According to GGA-PBEsol, FeY2NaO6 [No. 148] (+3% axial strain in the [0001] direction) has an electron effective mass of 1.65 electron masses. At the GGA-PBE level, CoTiSi [No. 189] ((0001) plane strained biaxially by -0.5%) (remark: without LO-TO splitting) shows a highest zone-center phonon of 437 cm⁻¹. According to GGA-PBE, Pb3Zr2HfO9 [Pm] (remark: doubtful: it includes the strain energy of another functional's geometry) has a formation energy of -2.48 eV per atom. According to optB88-vdW, rock-salt magnesium oxide has a theoretical smallest direct gap of 4.509 eV. In the lab, it shows a band gap of 7.8 eV (direct). At the GGA-PBE level, TiGeSi [No. 15] (+2% axial strain in the [001] direction) shows a density of states within about 0.2 eV of the Fermi level of 0.391 states/eV per atom, an energy relative to the unstrained cell of 4.994 meV/atom and a uniaxial stress, positive in tension of 5.266 GPa. At the GLLB-SC level, a 2D sheet of GeBiSbSe4 shows a theoretical smallest direct gap of 1.627 eV. At the GGA-PBEsol level, TaHf2GeO8 [No. 25] (at a pressure of 3 GPa) shows a density of states within about 0.4 eV of the Fermi level of 0.177 states/eV per atom. At the optB86b-vdW level, rock-salt titanium nitride ((001) plane strained biaxially by -3%) shows a density of states within about 0.2 eV of the Fermi level of 0.394 states/eV per atom, a mean Fermi velocity of 7.377 10⁵ m/s, an energy relative to the unstrained cell of 43.09 meV/atom and a mean in-plane stress, positive in tension of -25.32 GPa. At the PBE+U level, EuGd2F8 [C2/m] shows a lattice constant a of 7.087 Å, a lattice constant b of 10.53 Å, a lattice constant c of 4.325 Å and a β of the conventional cell of 101.8 °. According to GGA-PBE, Ga2Al2P3As [No. 6] (at a pressure of 0.5 GPa) (remark: doubtful) has an electron effective mass of 0.30 electron masses. At the r²SCAN level, ZrPtNi2Si4 [Pm] (+3% shear strain between [010] and [001]) shows a mean distance to the nearest neighbour of 2.359 Å, a shortest distance from Si to its first shell of neighbours of 2.251 Å and a longest distance from Si to its first shell of neighbours of 2.866 Å. According to GGA-PBEsol, TaPb2FeO6 [No. 12] has a volume of 12.7 Å³ per atom. According to GGA-PBE, TiHf2C3 [No. 164] ((0001) plane strained biaxially by -1.5%) has a lattice constant a of 3.177 Å, a lattice constant c of 7.928 Å, a density of 10.56 g/cm³, a mean distance to the nearest neighbour of 2.248 Å, a shortest distance from Ti to its first shell of neighbours of 2.210 Å and a longest distance from Ti to its first shell of neighbours of 2.210 Å. At the PET-MAD-S 1.6 (machine-learned potential) level, K4PtPdF12 [R-3m] shows a lowest optical phonon at the zone centre (negative if imaginary) of 41.64 cm⁻¹. At the GGA-PBE level, a 2D sheet of GaTlSSe (remark: doubtful) shows an ionization energy of 5.53 eV. According to GGA-PBE, Zn2AgPt2Gd [No. 44] has a magnetic moment of 1.18 μB per atom.